Simulation summary

W at the Σ11 (332)[1-10] symmetric tilt grain boundary in fcc Cu, substituting for Cu 0.7 Å from the boundary plane, one solute atom per 1.20 nm² / r²SCAN (remark: this method missed its lab check) / ΔE_seg (bulk Cu substitutional reference, negative = exothermic segregation) -0.11 eV